Calculated properties

formula & symmetry & system & theory & remark & me* [m_0] & expt. \\
\hline
InAlS3 & R32 & - & DFT (PBEsol) & - & 0.14 & - \\
alpha-quartz SiO2 & P3221 & - & DFT (PBE) & - & 0.57 & SiO2 (amorphous): electron mass = 0.5 m_e (film, tunnelling effective mass, thermally grown thin oxide, Fowler-Nordheim tunnelling) \\
Mo2SeTe3 & P3m1 & -2.25% biaxial strain in the (0001) plane & PBE+D3(BJ) & - & 0.41 & - \\
ScInAlN3 & Imm2 & - & DFT (PBE) & doubtful & 0.23 & - \\
tetragonal barium titanium oxide & - & - & AM05 & - & 0.60 & electron mass = 6.5 m_e (n-type) \\
GaAl3N4 & Cm & +1% biaxial strain in the (001) plane & PBE+D3 & - & 0.30 & - \\
Ti2SiGeO8 & Imm2 & on the lattice of Sn2SiGeO8 & DFT (PBEsol) & - & 0.94 & - \\
Ga2CS & R3m & +2% uniaxial strain along [0001] & DFT (PBE) & - & 0.34 & - \\
Pb2ZrTiO6 & Pmm2 & -1.5% uniaxial strain along [100] & DFT (PBEsol) & doubtful & 1.03 & - \\
SnSi5Ge6 & C2 & +1% uniaxial strain along [010] & AM05 & - & 0.27 & - \\
Pb2SiO4 & I4/mmm & - & RPBE & - & 0.34 & - \\
SnGeSe2 & - & nanosheet, +2.4% biaxial strain in its plane & PW91 & doubtful & 0.23 & - \\
RbLiF2 & C2/c & +2% uniaxial strain along [100] & DFT (PBE) & - & 0.54 & - \\
In4Se3S & P3m1 & - & DFT-LDA & doubtful: the gap is so narrow that the bands may be inverted & 0.07 & - \\
Y3CdAlS7 & P63 & - & DFT (PBEsol) & - & 0.55 & - \\
BaSnHf2O6 & P4/mmm & at 10 GPa & r2SCAN meta-GGA & - & 0.80 & - \\